At the SOGGA11-X level, yttrium(III) bromide (C2/m, no. 12) shows a theoretical bandgap of 6.7 eV.
At the SG4 level, NbSiAs (P4/nmm, no. 129) shows a theoretical bandgap of 0.0 eV. In experiments on it, the band gap is 0 eV (PbFCl type, a metal, no gap).